Calculated properties

B2GP-PLYP-D3(BJ)//ωB97X-D3(BJ) predicts that the gas-phase EI fragmentation SnCl2Br + e⁻ → [SnClBr]⁺ + Cl + 2e⁻ (remark: not checked against measurements) has a 0 K thermochemical limit for the reaction of 11.51 eV.
CCSD(T)//ωB97X-D3(BJ) gives the SiH2I + H⁻ channel of DEA to gaseous SiH3I (remark: not checked against measurements) a 0 K thermochemical limit for the reaction of 3.09 eV.
r²SCAN-D4//ωB97X-D3(BJ) gives the PtCl(CO) + Cl⁻ channel of DEA to gaseous PtCl2(CO) (remark: not checked against measurements) a 0 K thermochemical limit for the reaction of -0.77 eV.
r²SCAN-D4//ωB97X-D3(BJ) gives the gas-phase dissociative electron attachment e⁻ + YCl3(NCMe) → YCl3⁻ + MeCN (NCMe: acetonitrile) (remark: not checked against measurements) a 0 K thermochemical limit for the reaction of -0.24 eV.